According to PBEsol, ordered K$_{0.5}$Li$_{0.5}$NbSe$_3$ (R3) has a c$_{33}$ of 22.64 GPa, a c$_{44}$ of 1.83 GPa and a VRH Poisson's ratio of 0.323.

According to r2SCAN, ordered Ga$_{0.5}$Al$_{0.5}$As$_{0.75}$Sb$_{0.25}$ (R3m) (constrained to the Ga$_2$Al$_2$P$_3$Sb lattice) has a c$_{33}$ of 176.0 GPa, a c$_{44}$ of 36.83 GPa, a VRH Poisson's ratio of 0.304, a speed of sound (longitudinal, polycrystalline) of 5.539 km/s, a transverse wave speed c$_T$ in a polycrystalline solid of 2.937 km/s and an elastic-constant Debye temperature T$_D$ of 346.5 K.

At the r2SCAN level, C$_2$PbSeZr$_4$ (P$\bar{6}$m2) (constrained to the Zr$_4$SnC$_2$Se lattice) shows a c$_{33}$ of 272.4 GPa, a c$_{44}$ of 99.90 GPa, a VRH Poisson's ratio of 0.239, a speed of sound (longitudinal, polycrystalline) of 5.821 km/s, a transverse wave speed c$_T$ in a polycrystalline solid of 3.409 km/s and an elastic-constant Debye temperature T$_D$ of 434.8 K.

According to r2SCAN, Ni6CuAgGa4 (I4/mmm) has a c$_{33}$ of 180.8 GPa, a c$_{44}$ of 101.1 GPa, a VRH Poisson's ratio of 0.378, a speed of sound (longitudinal, polycrystalline) of 5.006 km/s, a transverse wave speed c$_T$ in a polycrystalline solid of 2.221 km/s and an elastic-constant Debye temperature T$_D$ of 325.3 K.

At the PBEsol level, AlMg$_6$Sn (P4/mmm) shows a c$_{33}$ of 81.88 GPa, a VRH Poisson's ratio of 0.287, a speed of sound (longitudinal, polycrystalline) of 5.215 km/s, a transverse wave speed c$_T$ in a polycrystalline solid of 2.851 km/s and an elastic-constant Debye temperature T$_D$ of 341.3 K.

At the r2SCAN level, GaHg$_2$LiTe$_4$ (I$\bar{4}$) shows a c$_{33}$ of 46.48 GPa, a c$_{44}$ of 18.30 GPa, a VRH Poisson's ratio of 0.317, a speed of sound (longitudinal, polycrystalline) of 2.910 km/s, a transverse wave speed c$_T$ in a polycrystalline solid of 1.506 km/s and an elastic-constant Debye temperature T$_D$ of 157.3 K.

According to PBEsol, Al$_8$Ga$_4$La$_2$PdPt (I4/mmm) has a c$_{33}$ of 163.8 GPa, a c$_{44}$ of 59.08 GPa, a VRH Poisson's ratio of 0.271, a speed of sound (longitudinal, polycrystalline) of 5.307 km/s, a transverse wave speed c$_T$ in a polycrystalline solid of 2.975 km/s and an elastic-constant Debye temperature T$_D$ of 372.1 K.

At the r2SCAN level, Au$_5$Ru$_4$ (I4/mmm) shows a c$_{33}$ of 312.1 GPa, a c$_{44}$ of 94.28 GPa, a VRH Poisson's ratio of 0.349, a speed of sound (longitudinal, polycrystalline) of 4.231 km/s, a transverse wave speed c$_T$ in a polycrystalline solid of 2.036 km/s and an elastic-constant Debye temperature T$_D$ of 271.6 K.